Within r2SCAN with the gap of HSE06, with independent particles, Ba3Cu2O5 (Immm, No. 71) is found to have an imaginary part of the film's refractive index at 365 nm of 1.24 and a Re(ñ) of the film at 365 nm of 1.96.
Within Boltzmann equation in r2SCAN, CuZn2InSe4 (I-42m, No. 121) is found to have a fractional contribution of intermode tunnelling to κph at T = 300 K from the phonon Boltzmann equation in r2SCAN of 2.00 %, a ratio of largest to smallest principal lattice thermal conductivity at 300 K from the phonon Boltzmann equation at the r²SCAN level of 1.00, a lowest directional κL at 300 K (r2SCAN, phonon BTE) of 8.23 W/mK, a mean phonon Γ/ω at 300 K (r2SCAN BTE) of 1.80 % and a directionally averaged lattice thermal conductivity κL at 300 K from the r2SCAN phonon BTE of 8.24 W/mK.
GeSb2Se4 (R3m, No. 160) was studied in DFT-HSE06, where its computed bandgap energy equals 0.33 eV.
Within DFT-HSE06, SrGe4O9 (P321, No. 150) is found to have a computed smallest direct gap of 5.22 eV, a computed fundamental gap including spin–orbit effects of 5.22 eV, a crystal density of 4.84 g/cc and an energy relative to the most stable decomposition products of -18 meV per atom.
The (101) surface plane of GeS2 (Fdd2, No. 43) was studied in DFT-r2SCAN, where its surface formation energy equals 0.19 J/m2.
Within r2SCAN's bands fitted to HSE06's (with spin-orbit coupling), RhSbTe (P2_13, No. 198) (temperature: 600, bands: hse06, doping: 19) is found to have a HSE06+SOC band gap of the bands used (negative for band overlap) of 0.72 eV.
Sn4SbTe5 (I4/mmm, No. 139) was studied in r2SCAN+rVV10, where its current spin polarization P (majority minus minority) equals 0.00 %, its r.m.s. velocity on the Fermi surface equals 8.03 10⁵ m/s, its smallest unscreened plasma frequency for any polarisation direction equals 2.63 eV, its ρ0λ equals 33.7 10⁻¹⁶ Ω m², its best-axis resistivity scaling figure of merit ρ0 × λ equals 30.3 10⁻¹⁶ Ω m² and its resistivity–mean free path product along the least favorable axis equals 43.6 10⁻¹⁶ Ω m².
Within DFT-r2SCAN, V2RhC (P63/mmc) is found to have an electrical resistivity due to phonon scattering at 300 K in the direction of highest conductivity (r²SCAN plus any spin-orbit coupling correction) of 20.57 uOhm cm.
In2AlP3 (I-4m2, No. 119) was studied in DFT-r2SCAN, where its magnetization M equals 0.00 μB/atom.
Within DFT-r2SCAN, Ba5CdAl5 (P-6m2, No. 187) is found to have a width of the energy window where the principal components of Re ε differ in sign of 0.00 eV, a chroma C* of 2, a L* colour parameter of 75, a color coordinate a* of -1, a CIELAB yellow-blue coordinate b* of 2 and a smallest principal value of ħω_p of 2.10 eV.
Within DFT-r2SCAN, CuIn5Se8 (P-42m, No. 111) is found to have a mean atomic volume of 28.2 Å^3/atom.
Hf8C3N4 (C2/m, No. 12) was studied in DFT-r2SCAN, where its K0 equals 246 GPa.
Within linear response in r2SCAN, NiPdSi2 (Pmc21) is found to have an electron-phonon coupling parameter λel-ph of 0.31.
Within DFT-r2SCAN, TiZn4 (Imma) is found to have a shear modulus μ of 49 GPa and an elastic modulus of 128 GPa.
Nb4AlC3 (P6_3/mmc, No. 194) was studied in DFT-r2SCAN, where its mean atomic volume equals 13.0 Å^3/atom.
Cu2CdGeSeS3 (Cm, No. 8) was studied in DFT-r2SCAN, where its magnetization M equals 0.00 μB/atom.
Sc3InS6 (R3, No. 146) (temperature: 300) was studied in Boltzmann equation in PBEsol, where its isotropic average of κph at T = 300 K from the Peierls-Boltzmann equation at the PBEsol level equals 2.58 W/mK, its lattice thermal conductivity along the least conductive direction at 300 K (BTE, PBEsol) equals 2.42 W/mK, its lattice thermal conductivity anisotropy κ_max/κ_min at 300 K (PBEsol, BTE) equals 1.20, its PBEsol-BTE average phonon linewidth normalized by frequency at 300 K equals 2.69 % and its fraction of lattice thermal conductivity due to wave-like tunneling at 300 K from the Boltzmann transport equation with PBEsol equals 11.97 %.
The (011) surface of TlICl4 (Fddd) was studied in DFT-r2SCAN, where its ionization potential (IP) equals 6.97 eV.
Within DFT-HSE06, RhAsS (P213) (carriers: electrons) is found to have a smallest HSE06 direct gap between the first and second conduction bands near the band edge (up to 5 eV) of 0.00 eV.
Within r2SCAN, on the structure from HSE06, BaLaAlO4 (P212121) is found to have a high-frequency dielectric constant calculated with r2SCAN of 3.84.
Within r2SCAN+rVV10, AgHg2BS4 (Pmn2_1, No. 31) is found to have a shear modulus μ of 20 GPa and an elastic modulus of 56 GPa.
Within DFT-r2SCAN, Ca3Cu6Zn2 (Im-3m, No. 229) is found to have a computed bandgap energy of 0.00 eV.
Within DD-r2SCANH with spin-orbit coupling, zinc-blende GaAs is found to have a computed bandgap energy of 1.26 eV. Measurements on it find a band gap of 1.43 eV (bulk).
The (001) surface plane of AuSi (Cmcm, No. 63) was studied in DFT-r2SCAN, where its WF equals 5.17 eV.